Simulation summary

At the r2SCAN+rVV10 level, SrCaCdAs2 in Cmc21 shows a number of electrons in occupied 4d states per Cd atom of 10, a VBM-referenced center of mass of the occupied Cd 4d partial DOS of -8.76 eV, a number of electrons in occupied 4s states per As atom of 1.8, a VBM-referenced center of mass of the occupied As 4s partial DOS of -10.19 eV, a number of electrons in occupied 4p states per As atom of 4.8 and a VBM-referenced center of mass of the occupied As 4p partial DOS of -1.85 eV.

According to DFT-r2SCAN, Pt2RhRu in P4mm, no. 99 has a number of electrons in occupied 4d states per Ru atom of 7.1, an occupied Ru 4d band center relative to the Fermi level of -3.28 eV, a number of electrons in occupied 4d states per Rh atom of 8.1, an occupied Rh 4d band center relative to the Fermi level of -3.26 eV, a number of electrons in occupied 5d states per Pt atom of 8.9 and an occupied Pt 5d band center relative to the Fermi level of -3.67 eV.

According to DFT-r2SCAN, Ga2Pd2Ba in I4/mmm, no. 139 has a number of electrons in occupied 5p states per Ba atom of 5.9, an occupied Ba 5p band center relative to the Fermi level of -13.41 eV, a number of electrons in occupied 4d states per Pd atom of 9.4, an occupied Pd 4d band center relative to the Fermi level of -3.19 eV, a number of electrons in occupied 4s states per Ga atom of 1.3 and an occupied Ga 4s band center relative to the Fermi level of -6.15 eV.

At the DFT-r2SCAN level, PdAs2 in Pnnm, no. 58 shows a number of electrons in occupied 4d states per Pd atom of 9.0, an occupied Pd 4d band center relative to the Fermi level of -4.23 eV, a number of electrons in occupied 4s states per As atom of 1.7, an occupied As 4s band center relative to the Fermi level of -11.18 eV, a number of electrons in occupied 4p states per As atom of 3.4 and an occupied As 4p band center relative to the Fermi level of -3.57 eV.

At the DFT-r2SCAN level, ordered BaMgGe0.5Si0.5 in P-6m2, no. 187 shows a number of electrons in occupied 5p states per Ba atom of 6.0, a VBM-referenced center of mass of the occupied Ba 5p partial DOS of -13.87 eV, a number of electrons in occupied 4s states per Ge atom of 1.7, a VBM-referenced center of mass of the occupied Ge 4s partial DOS of -7.79 eV, a number of electrons in occupied 4p states per Ge atom of 4.4 and a VBM-referenced center of mass of the occupied Ge 4p partial DOS of -1.42 eV.

At the DFT-r2SCAN level, Hf5Zr5Sb6 in Amm2 shows a number of electrons in occupied 5d states per Hf atom of 3.3, an occupied Hf 5d band center relative to the Fermi level of -2.39 eV, a number of electrons in occupied 4d states per Zr atom of 3.2, an occupied Zr 4d band center relative to the Fermi level of -2.06 eV, a number of electrons in occupied 5s states per Sb atom of 1.4 and an occupied Sb 5s band center relative to the Fermi level of -10.75 eV.

According to DFT-r2SCAN, CaGeN2 in I-42d has a number of electrons in occupied 4s states per Ge atom of 1.0, a VBM-referenced center of mass of the occupied Ge 4s partial DOS of -10.41 eV, a number of electrons in occupied 4p states per Ge atom of 1.3, a VBM-referenced center of mass of the occupied Ge 4p partial DOS of -3.88 eV, a number of electrons in occupied 2p states per N atom of 4.5 and a VBM-referenced center of mass of the occupied N 2p partial DOS of -2.24 eV.

According to r2SCAN+rVV10, C6H6BrCuNO4 in P21/c, no. 14 has a number of electrons in occupied 2p states per N atom of 2.2, a VBM-referenced center of mass of the occupied N 2p partial DOS of -7.19 eV, a number of electrons in occupied 1s states per H atom of 0.5, a VBM-referenced center of mass of the occupied H 1s partial DOS of -6.68 eV, a number of electrons in occupied 3d states per Cu atom of 9.3 and a VBM-referenced center of mass of the occupied Cu 3d partial DOS of -2.11 eV.

At the DFT-r2SCAN level, Pt2MgScBa in I-4m2, no. 119 shows a number of electrons in occupied 5p states per Ba atom of 6.0, an occupied Ba 5p band center relative to the Fermi level of -13.68 eV, a number of electrons in occupied 3d states per Sc atom of 1.8, an occupied Sc 3d band center relative to the Fermi level of -2.47 eV, a number of electrons in occupied 5d states per Pt atom of 9.3 and an occupied Pt 5d band center relative to the Fermi level of -3.42 eV.

According to DFT-r2SCAN, CuAgS2 in Pmmm, no. 47 has a number of electrons in occupied 4d states per Ag atom of 9.7, an occupied Ag 4d band center relative to the Fermi level of -4.41 eV, a number of electrons in occupied 3d states per Cu atom of 9.5, an occupied Cu 3d band center relative to the Fermi level of -3.29 eV, a number of electrons in occupied 3p states per S atom of 4.7 and an occupied S 3p band center relative to the Fermi level of -3.78 eV.

At the DFT-r2SCAN level, Ti7As4 in C2/m shows a number of electrons in occupied 3d states per Ti atom of 3.0, an occupied Ti 3d band center relative to the Fermi level of -1.64 eV, a number of electrons in occupied 4s states per As atom of 1.5, an occupied As 4s band center relative to the Fermi level of -11.90 eV, a number of electrons in occupied 4p states per As atom of 3.9 and an occupied As 4p band center relative to the Fermi level of -4.03 eV.

According to DFT-r2SCAN, Ga2Mn6N in P4/mmm, no. 123 has a number of electrons in occupied 3d states per Mn atom of 5.5, an occupied Mn 3d band center relative to the Fermi level of -3.24 eV, a number of electrons in occupied 4s states per Ga atom of 1.4, an occupied Ga 4s band center relative to the Fermi level of -7.02 eV, a number of electrons in occupied 4p states per Ga atom of 2.9 and an occupied Ga 4p band center relative to the Fermi level of -3.23 eV.

According to DFT-r2SCAN, AuHgO2 in P-1, no. 2 has a number of electrons in occupied 5d states per Hg atom of 9.8, a VBM-referenced center of mass of the occupied Hg 5d partial DOS of -5.89 eV, a number of electrons in occupied 5d states per Au atom of 9.1, a VBM-referenced center of mass of the occupied Au 5d partial DOS of -3.43 eV, a number of electrons in occupied 2p states per O atom of 5.0 and a VBM-referenced center of mass of the occupied O 2p partial DOS of -3.61 eV.

According to DFT-r2SCAN, La2Pt3Zn6 in P-62m has a number of electrons in occupied 3d states per Zn atom of 10 and an occupied Zn 3d band center relative to the Fermi level of -7.50 eV.

At the r2SCAN+rVV10 level, In2La6ON in Fm-3m, no. 225 shows a number of electrons in occupied 5p states per In atom of 2.2, an occupied In 5p band center relative to the Fermi level of -1.26 eV, a number of electrons in occupied 2p states per O atom of 4.7, an occupied O 2p band center relative to the Fermi level of -5.28 eV, a number of electrons in occupied 2p states per N atom of 3.8 and an occupied N 2p band center relative to the Fermi level of -3.20 eV.

According to DFT-r2SCAN, Ni4MnCe in F-43m, no. 216 has a number of electrons in occupied 3d states per Ni atom of 8.8 and an occupied Ni 3d band center relative to the Fermi level of -2.02 eV.